Computed values

1. short-circuited TaN(111)/Pca2_1-Hf0.5Zr0.5O2(001)/TaN(111) heterostructure with each electrode terminated by its Ta plane, 8 cation planes thick, ordered alloy, rock-salt TaN strained to fit the film, abrupt single-domain model, polarization counted from cubic fluorite, with 1/2 O removed for each outermost cation at its top interface, polarized away from the top interface, at the interface that the polarization points away from: r2SCAN+rVV10 (remark: not checked against measurements; an electrode reconstructed) number of contacts from film Zr to electrode Ta, normalized by interface area 13.9 per nm², shortest Zr(film)–Ta(electrode) distance 2.95 Å, mean contact distance d(Zr_film–Ta_electrode) 3.41 Å